With optB88-vdW, we obtain for Cu2Se3Si (space group Imm2, No. 44) (at 2 GPa) a calculated E_g of 0.00 eV.

Calculations on Hf2Si4TiW (space group Pmm2, No. 25) with r2SCAN+SOC yield a near-Fermi-level density of states (DOS, window half-width ≈ 0.2 eV) of 0.530 states/eV per atom.